Simulation summary

Crystal	Case	Theory	Remark	Defect-induced C 1s BE shift without final-state effects (one atom 1.5 Å from the defect center, lower signed value of the 2 site types there) [eV]	Defect-induced C 1s BE shift without final-state effects (one atom 1.5 Å from the defect center, higher signed value of the 2 site types there) [eV]	Defect-induced Si 2p BE shift without final-state effects (one atom 2.0 Å from the defect center, lower signed value of the 2 site types there) [eV]	Defect-induced Si 2p BE shift without final-state effects (one atom 2.0 Å from the defect center, higher signed value of the 2 site types there) [eV]	Si 2p ΔBE due to the defect (initial state, single atom, r = 2.5 Å from the defect centre) [eV]	Defect-induced C 1s BE shift without final-state effects (one atom 2.6 Å from the defect center, lower signed value of the 2 site types there) [eV]
SiO2/4H-SiC stack with (0001) and (000-1) interfaces	interstitial C (charge -1; spin moment 1 μB; 2.2 Å into the 4H-SiC from the interface at the C face (000-1) of 4H-SiC; nearest its centre are C at 0.0 Å, C at 1.5 Å and C at 1.5 Å) in a stack	PBEsol on HSE06 geometries	atoms' shifts narrowly missed their lab check; one small model of the interface	-2.06	-0.25	-0.51	-0.21	-0.63	-0.86